Simulation summary

Task: estimate the PBEsol result for FeRh5Ga4 (P4/mmm).
Answer: bulk modulus 215 GPa

Task: estimate the PBEsol result for lanthanum silver aluminum germanide (La3AgAl3Ge2) (#189).
Answer: bulk modulus 75 GPa

Task: estimate the PBEsol result for Mg2YNi intermetallic (#63).
Answer: bulk modulus 62 GPa

Task: estimate the r2SCAN result for Br4 Cl2 K1 Mg1 Sb1 (#5).
Answer: bulk modulus 16 GPa

Task: estimate the MACE-MPA-0 (machine-learned potential) result for MnFe2Ni3 intermetallic (#12).
Answer: bulk modulus 152 GPa

Task: estimate the MACE-MPA-0+D3(BJ) (machine-learned potential) result for zirconium titanium nickel germanide (ZrTi3Ni4Ge4) (#215).
Answer: bulk modulus 154 GPa

Q: What does PET-OMat-S (machine-learned potential) give for AuSn2Bi intermetallic (#166)?
A: The bulk modulus is 55 GPa.

Q: What does PBEsol give for WPtCu (P4/nmm)?
A: The bulk modulus is 249 GPa.

Task: estimate the MACE-MPA-0 (machine-learned potential) result for ZrTi4Co intermetallic (#123).
Answer: bulk modulus 129 GPa

Task: estimate the PBEsol result for HfPdGa2 intermetallic (#62).
Answer: bulk modulus 143 GPa

Task: estimate the SevenNet-l3i5 (machine-learned potential) result for LaTiNi2Ge2 (P-3m1).
Answer: bulk modulus 115 GPa

Task: estimate the SevenNet-0 (machine-learned potential) result for Sr4Mg3 intermetallic (#139).
Answer: bulk modulus 15 GPa

Q: What does r2SCAN give for Br1 Cl1 Cu2 I4 (#6)?
A: The bulk modulus is 18 GPa.

Task: estimate the HSE06 result for Nb6WIr intermetallic (#38).
Answer: bulk modulus 228 GPa

Task: estimate the PET-OMat-S (machine-learned potential) result for W2Ga2Al7 intermetallic (#12).
Answer: bulk modulus 110 GPa

Q: What does MACE-MPA-0 (machine-learned potential) give for Ta5VPt2 (P-4m2)?
A: The bulk modulus is 280 GPa.

Task: estimate the PET-MAD-S 1.6 (machine-learned potential) result for C4 Ge1 Pb1 Si14 (#1).
Answer: bulk modulus 108 GPa

Task: estimate the PBEsol result for CsInBr3 (P-1).
Answer: bulk modulus 9 GPa

Task: estimate the MACE-MPA-0 (machine-learned potential) result for Ti6MoCo5 intermetallic (#71).
Answer: bulk modulus 175 GPa

Task: estimate the SevenNet-l3i5 (machine-learned potential) result for Ti6In2O (Fm-3m).
Answer: bulk modulus 128 GPa

Q: What does PBEsol give for Br2 Cl4 Cs2 Zr1 (#12)?
A: The bulk modulus is 12 GPa.

Task: estimate the SevenNet-0 (machine-learned potential) result for Hf3Pb intermetallic (#194) (remark: doubtful: the cell is unstable against strain in DFT).
Answer: bulk modulus 107 GPa

Task: estimate the SevenNet-0 (machine-learned potential) result for In1 Pd2 Rh1 Sn2 Y3 (#38) (remark: doubtful: it relaxed to a cell whose proportions differ from the given one's by over 8%).
Answer: bulk modulus 91 GPa

Q: What does PBEsol give for Rh6CoPt2 intermetallic (#12)?
A: The bulk modulus is 281 GPa.